First-principles data

compound  case  functional  remark  thermodynamic energy threshold E_thr at 0 K [eV]
the gas-phase ion-pair formation e⁻ + WHEt5 → WHEt4⁺ (rearranged) + C2H5⁻ + e⁻  -  r2SCAN-D4//ωB97X-D3(BJ)  not checked against measurements; a ground state's spin is unsure  7.77
gas-phase dissociative electron attachment e⁻ + Hf(OMe)4(py) → Hf(OMe)3(py) + OCH3⁻  py: pyridine  ωB97M-V//ωB97X-D3(BJ)  not checked against measurements  2.89
gas-phase dissociative electron attachment e⁻ + TiCp(OMe) → Ti(OMe)⁻ + Cp  -  CCSD(T)//ωB97X-D3(BJ)  not checked against measurements  4.02
gas-phase dissociative ionization e⁻ + NbCl4(OtBu) → NbCl3(OtBu)⁺ + Cl + 2 e⁻  -  r2SCAN-D4//ωB97X-D3(BJ)  not checked against measurements  9.95
gas-phase dissociative ionization e⁻ + Mg(SiMe3)2 → Mg(SiMe3)⁺ + SiMe3 + 2 e⁻  -  r2SCAN-D4//ωB97X-D3(BJ)  not checked against measurements  7.92
gas-phase dissociative electron attachment e⁻ + Y(NH2)(OiPr)2 → Y(NH2)(OiPr) + OiPr⁻  -  PBE0-D3(BJ)//ωB97X-D3(BJ)  not checked against measurements  3.04
gas-phase dissociative electron attachment e⁻ + WOCl4(thf) → WOCl3(thf)⁻ + Cl  thf: tetrahydrofuran  B2GP-PLYP-D3(BJ)//ωB97X-D3(BJ)  not checked against measurements; a ground state's spin is unsure  1.30
the gas-phase dissociative ionization e⁻ + Co(CO)2(NO)(NCMe) → Co(CO)2(NCMe)⁺ (rearranged) + NO + 2 e⁻  NCMe: acetonitrile  r2SCAN-D4//ωB97X-D3(BJ)  not checked against measurements  8.70
gas-phase dissociative electron attachment e⁻ + AsMe2(NHtBu) → AsMe(NHtBu) + CH3⁻  -  B2GP-PLYP-D3(BJ)//ωB97X-D3(BJ)  not checked against measurements  2.57
the gas-phase ion-pair formation e⁻ + P(NEtMe)2(OH) → P(NEtMe)2⁺ + OH⁻ + e⁻  -  B2GP-PLYP-D3(BJ)//ωB97X-D3(BJ)  not checked against measurements  7.59
the gas-phase dissociative ionization e⁻ + VH(vinyl)3 → V(vinyl)3 + H⁺ + 2 e⁻  -  r2SCAN-D4//ωB97X-D3(BJ)  not checked against measurements  15.71
the gas-phase ion-pair formation e⁻ + GaCl2(hmds) → GaCl(hmds)⁺ + Cl⁻ + e⁻  hmds: bis(trimethylsilyl)amido  PBE0-D3(BJ)//ωB97X-D3(BJ)  not checked against measurements  7.19
the gas-phase dissociative ionization e⁻ + Zr(NHtBu)(OMe)3 → Zr(NHtBu)(OMe)2 + OCH3⁺ (rearranged) + 2 e⁻  -  B2GP-PLYP-D3(BJ)//ωB97X-D3(BJ)  not checked against measurements  12.11
process e⁻ + ZnCl(NC4H8) → ZnCl⁻ + NC4H8 (DEA, gas phase)  ligand: pyrrolidino  CCSD(T)//ωB97X-D3(BJ)  not checked against measurements  0.93
gas-phase ion-pair formation e⁻ + VO(OEt)3 → VO(OEt)2⁻ + OEt⁺ (rearranged) + e⁻  -  r2SCAN-D4//ωB97X-D3(BJ)  not checked against measurements  9.29
gas-phase dissociative ionization e⁻ + Hf(NMe2)3(O2CH) → Hf(NMe2)2(O2CH)⁺ + NMe2 + 2 e⁻  -  ωB97M-V//ωB97X-D3(BJ)  not checked against measurements  9.26